Simulation summary

Formula & System & Method & Remark & Result \\
\hline
carbon–sodium neutral-atom pair in isolation & lowest electronic state found, relative to the separated-atom limit & scalar-relativistic PBE0 & not checked against measurements & E$_{int}$ at R = 0.7 Å 65.79 eV; E$_{int}$ at R = 0.8 Å 41.29 eV; E$_{int}$ at R = 0.9 Å 27.06 eV; E$_{int}$ at R = 1 Å 18.54 eV; E$_{int}$ at R = 1.1 Å 13.04 eV; E$_{int}$ at R = 1.2 Å 9.217 eV \\
an isolated pair of neutral N and P atoms & lowest electronic state found, relative to the separate atoms & scalar-relativistic MP2 & not checked against measurements & E$_{int}$ at R = 0.8 Å 67.53 eV; E$_{int}$ at R = 0.9 Å 35.99 eV; E$_{int}$ at R = 1 Å 16.47 eV; E$_{int}$ at R = 1.1 Å 5.027 eV; E$_{int}$ at R = 1.2 Å -1.362 eV; E$_{int}$ at R = 1.3 Å -4.671 eV \\
krypton–indium neutral-atom pair in isolation & lowest electronic state found, relative to the separated-atom limit & scalar-relativistic LDA & not checked against measurements & E$_{int}$ at R = 3.5 Å -0.109 eV \\
sodium–niobium neutral-atom pair in isolation & lowest electronic state found, relative to the separated-atom limit & scalar-relativistic r2SCAN & not checked against measurements & E$_{int}$ at R = 0.5 Å 924.0 eV; E$_{int}$ at R = 0.6 Å 512.3 eV; E$_{int}$ at R = 0.7 Å 297.1 eV; E$_{int}$ at R = 0.8 Å 184.4 eV; E$_{int}$ at R = 0.9 Å 121.6 eV; E$_{int}$ at R = 1 Å 83.25 eV \\
an isolated pair of neutral Fe and Hf atoms & lowest electronic state found, relative to the separate atoms & scalar-relativistic ωB97M-V & not checked against measurements & E$_{int}$ at R = 0.3 Å 10259.0 eV; E$_{int}$ at R = 0.35 Å 6802.7 eV; E$_{int}$ at R = 0.4 Å 4592.7 eV; E$_{int}$ at R = 0.45 Å 3181.5 eV; E$_{int}$ at R = 0.5 Å 2266.1 eV; E$_{int}$ at R = 0.6 Å 1215.0 eV \\
an isolated pair of neutral Mn and Te atoms & lowest electronic state found, relative to the separate atoms & scalar-relativistic LDA & not checked against measurements & E$_{int}$ at R = 2.2 Å -3.469 eV \\
yttrium–platinum neutral-atom pair in isolation & lowest electronic state found, relative to the separated-atom limit & scalar-relativistic LDA & not checked against measurements; lacks spin-orbit coupling, which matters here & E$_{int}$ at R = 1.1 Å 142.4 eV; E$_{int}$ at R = 1.2 Å 86.58 eV; E$_{int}$ at R = 1.3 Å 51.81 eV; E$_{int}$ at R = 1.4 Å 29.71 eV; E$_{int}$ at R = 1.5 Å 15.63 eV; E$_{int}$ at R = 1.6 Å 6.694 eV \\
silicon–molybdenum neutral-atom pair in isolation & lowest electronic state found, relative to the separated-atom limit & scalar-relativistic CCSD(T) & not checked against measurements & E$_{int}$ at R = 2.2 Å -1.887 eV \\
argon–rhodium neutral-atom pair in isolation & lowest electronic state found, relative to the separated-atom limit & scalar-relativistic r2SCAN & not checked against measurements & E$_{int}$ at R = 0.25 Å 8604.3 eV; E$_{int}$ at R = 0.3 Å 5720.2 eV; E$_{int}$ at R = 0.35 Å 3950.8 eV; E$_{int}$ at R = 0.4 Å 2745.1 eV; E$_{int}$ at R = 0.45 Å 1969.5 eV; E$_{int}$ at R = 0.5 Å 1452.6 eV \\
lithium–nitrogen neutral-atom pair in isolation & lowest electronic state found, relative to the separated-atom limit & scalar-relativistic LDA & not checked against measurements & E$_{int}$ at R = 0.05 Å 4503.1 eV; E$_{int}$ at R = 0.07 Å 2904.3 eV; E$_{int}$ at R = 0.1 Å 1770.2 eV; E$_{int}$ at R = 0.125 Å 1271.3 eV; E$_{int}$ at R = 0.15 Å 952.5 eV; E$_{int}$ at R = 0.2 Å 574.3 eV \\
nitrogen–xenon neutral-atom pair in isolation & lowest electronic state found, relative to the separated-atom limit & scalar-relativistic PBE0 & not checked against measurements & E$_{int}$ at R = 1.1 Å 46.41 eV; E$_{int}$ at R = 1.2 Å 28.94 eV; E$_{int}$ at R = 1.3 Å 18.04 eV; E$_{int}$ at R = 1.4 Å 11.33 eV; E$_{int}$ at R = 1.5 Å 7.251 eV; E$_{int}$ at R = 1.6 Å 4.810 eV \\
an isolated pair of neutral N and Rb atoms & lowest electronic state found, relative to the separate atoms & scalar-relativistic PBE0 & not checked against measurements & E$_{int}$ at R = 0.45 Å 763.5 eV; E$_{int}$ at R = 0.5 Å 567.4 eV; E$_{int}$ at R = 0.6 Å 332.7 eV; E$_{int}$ at R = 0.7 Å 202.0 eV; E$_{int}$ at R = 0.8 Å 121.6 eV; E$_{int}$ at R = 0.9 Å 72.25 eV \\
an isolated pair of neutral Li and W atoms & lowest electronic state found, relative to the separate atoms & scalar-relativistic LDA & not checked against measurements; lacks spin-orbit coupling, which matters here & E$_{int}$ at R = 0.7 Å 120.2 eV; E$_{int}$ at R = 0.8 Å 73.22 eV; E$_{int}$ at R = 0.9 Å 44.96 eV; E$_{int}$ at R = 1 Å 27.65 eV; E$_{int}$ at R = 1.1 Å 17.10 eV; E$_{int}$ at R = 1.2 Å 10.73 eV \\
an isolated pair of neutral Na and Sn atoms & lowest electronic state found, relative to the separate atoms & scalar-relativistic PBE0 & not checked against measurements & E$_{int}$ at R = 0.6 Å 607.0 eV; E$_{int}$ at R = 0.7 Å 371.8 eV; E$_{int}$ at R = 0.8 Å 239.8 eV; E$_{int}$ at R = 0.9 Å 154.3 eV; E$_{int}$ at R = 1 Å 97.41 eV; E$_{int}$ at R = 1.1 Å 62.08 eV \\
an isolated pair of neutral Br and Zr atoms & lowest electronic state found, relative to the separate atoms & scalar-relativistic Hartree-Fock & not checked against measurements & E$_{int}$ at R = 1.3 Å 57.87 eV; E$_{int}$ at R = 1.4 Å 39.03 eV; E$_{int}$ at R = 1.5 Å 25.76 eV; E$_{int}$ at R = 1.6 Å 16.51 eV; E$_{int}$ at R = 1.8 Å 5.564 eV; E$_{int}$ at R = 2 Å 0.269 eV \\
silicon–barium neutral-atom pair in isolation & lowest electronic state found, relative to the separated-atom limit & scalar-relativistic CCSD(T) & not checked against measurements & E$_{int}$ at R = 2 Å 2.355 eV; E$_{int}$ at R = 2.2 Å 0.443 eV; E$_{int}$ at R = 2.4 Å -0.330 eV \\
neon–selenium neutral-atom pair in isolation & lowest electronic state found, relative to the separated-atom limit & scalar-relativistic ωB97M-V & not checked against measurements & E$_{int}$ at R = 0.15 Å 11266.6 eV; E$_{int}$ at R = 0.2 Å 6531.0 eV; E$_{int}$ at R = 0.25 Å 4168.8 eV; E$_{int}$ at R = 0.3 Å 2739.0 eV; E$_{int}$ at R = 0.35 Å 1859.6 eV; E$_{int}$ at R = 0.4 Å 1302.2 eV \\
hydrogen–cesium neutral-atom pair in isolation & lowest electronic state found, relative to the separated-atom limit & scalar-relativistic PBE0 & not checked against measurements & E$_{int}$ at R = 0.05 Å 10209.2 eV; E$_{int}$ at R = 0.07 Å 6371.3 eV; E$_{int}$ at R = 0.1 Å 3698.9 eV; E$_{int}$ at R = 0.125 Å 2567.3 eV; E$_{int}$ at R = 0.15 Å 1885.3 eV; E$_{int}$ at R = 0.2 Å 1134.7 eV \\
technetium–lanthanum neutral-atom pair in isolation & lowest electronic state found, relative to the separated-atom limit & scalar-relativistic CCSD(T) & not checked against measurements; less sure, as one determinant describes the pair poorly & E$_{int}$ at R = 0.8 Å 653.8 eV \\
an isolated pair of neutral H and Ca atoms & lowest electronic state found, relative to the separate atoms & scalar-relativistic r2SCAN & not checked against measurements & E$_{int}$ at R = 1.2 Å 2.341 eV; E$_{int}$ at R = 1.3 Å 0.838 eV; E$_{int}$ at R = 1.4 Å -0.255 eV; E$_{int}$ at R = 1.5 Å -1.030 eV \\
selenium–yttrium neutral-atom pair in isolation & lowest electronic state found, relative to the separated-atom limit & scalar-relativistic ωB97M-V & not checked against measurements & E$_{int}$ at R = 0.3 Å 8441.1 eV; E$_{int}$ at R = 0.35 Å 5704.9 eV; E$_{int}$ at R = 0.4 Å 3945.9 eV; E$_{int}$ at R = 0.45 Å 2835.0 eV; E$_{int}$ at R = 0.5 Å 2110.1 eV; E$_{int}$ at R = 0.6 Å 1134.9 eV \\
an isolated pair of neutral Ca and Pd atoms & lowest electronic state found, relative to the separate atoms & scalar-relativistic CCSD(T) & not checked against measurements & E$_{int}$ at R = 0.3 Å 6398.7 eV; E$_{int}$ at R = 0.35 Å 4317.9 eV; E$_{int}$ at R = 0.4 Å 3013.5 eV; E$_{int}$ at R = 0.45 Å 2174.8 eV; E$_{int}$ at R = 0.5 Å 1609.3 eV; E$_{int}$ at R = 0.6 Å 932.6 eV \\
barium–lutetium neutral-atom pair in isolation & lowest electronic state found, relative to the separated-atom limit & scalar-relativistic r2SCAN & not checked against measurements & E$_{int}$ at R = 2.6 Å -0.271 eV; E$_{int}$ at R = 2.8 Å -0.712 eV \\
rhodium–silver neutral-atom pair in isolation & lowest electronic state found, relative to the separated-atom limit & scalar-relativistic ωB97M-V & not checked against measurements & E$_{int}$ at R = 0.8 Å 574.0 eV; E$_{int}$ at R = 0.9 Å 344.7 eV; E$_{int}$ at R = 1 Å 215.6 eV; E$_{int}$ at R = 1.1 Å 139.0 eV; E$_{int}$ at R = 1.2 Å 90.28 eV; E$_{int}$ at R = 1.3 Å 58.50 eV \\
iron–cadmium neutral-atom pair in isolation & lowest electronic state found, relative to the separated-atom limit & scalar-relativistic CCSD(T) & not checked against measurements; less sure, as one determinant describes the pair poorly & E$_{int}$ at R = 0.5 Å 1985.0 eV; E$_{int}$ at R = 1.3 Å 42.54 eV; E$_{int}$ at R = 2.6 Å 0.752 eV \\
an isolated pair of neutral O and Sr atoms & lowest electronic state found, relative to the separate atoms & scalar-relativistic ωB97M-V & not checked against measurements & E$_{int}$ at R = 1.6 Å -2.433 eV \\
sulfur–cobalt neutral-atom pair in isolation & lowest electronic state found, relative to the separated-atom limit & scalar-relativistic ωB97M-V & not checked against measurements & E$_{int}$ at R = 0.2 Å 8244.0 eV; E$_{int}$ at R = 0.25 Å 5186.9 eV; E$_{int}$ at R = 0.3 Å 3389.9 eV; E$_{int}$ at R = 0.35 Å 2293.2 eV; E$_{int}$ at R = 0.4 Å 1591.9 eV; E$_{int}$ at R = 0.45 Å 1136.5 eV \\
magnesium–copper neutral-atom pair in isolation & lowest electronic state found, relative to the separated-atom limit & scalar-relativistic Hartree-Fock & not checked against measurements & E$_{int}$ at R = 1.6 Å 5.200 eV; E$_{int}$ at R = 1.8 Å 2.592 eV; E$_{int}$ at R = 2 Å 1.239 eV; E$_{int}$ at R = 2.2 Å 0.548 eV \\
selenium–lead neutral-atom pair in isolation & lowest electronic state found, relative to the separated-atom limit & scalar-relativistic LDA & not checked against measurements & E$_{int}$ at R = 0.35 Å 9542.5 eV; E$_{int}$ at R = 0.4 Å 6593.1 eV; E$_{int}$ at R = 0.45 Å 4653.2 eV; E$_{int}$ at R = 0.5 Å 3314.0 eV; E$_{int}$ at R = 0.6 Å 1776.7 eV; E$_{int}$ at R = 0.7 Å 1030.0 eV \\
magnesium–iron neutral-atom pair in isolation & lowest electronic state found, relative to the separated-atom limit & scalar-relativistic ωB97M-V & not checked against measurements & E$_{int}$ at R = 0.45 Å 856.2 eV; E$_{int}$ at R = 0.5 Å 627.1 eV; E$_{int}$ at R = 0.6 Å 362.0 eV; E$_{int}$ at R = 0.7 Å 225.4 eV; E$_{int}$ at R = 0.8 Å 144.0 eV; E$_{int}$ at R = 0.9 Å 90.82 eV \\
hydrogen–oxygen neutral-atom pair in isolation & lowest electronic state found, relative to the separated-atom limit & scalar-relativistic LDA & not checked against measurements & E$_{int}$ at R = 0.25 Å 146.6 eV; E$_{int}$ at R = 0.3 Å 95.78 eV; E$_{int}$ at R = 0.35 Å 62.95 eV; E$_{int}$ at R = 0.4 Å 41.12 eV; E$_{int}$ at R = 0.45 Å 26.32 eV; E$_{int}$ at R = 0.5 Å 16.15 eV \\
carbon–silver neutral-atom pair in isolation & lowest electronic state found, relative to the separated-atom limit & scalar-relativistic LDA & not checked against measurements & E$_{int}$ at R = 1 Å 35.49 eV; E$_{int}$ at R = 1.1 Å 20.58 eV; E$_{int}$ at R = 1.2 Å 11.40 eV; E$_{int}$ at R = 1.3 Å 5.642 eV; E$_{int}$ at R = 1.4 Å 2.030 eV; E$_{int}$ at R = 1.5 Å -0.193 eV \\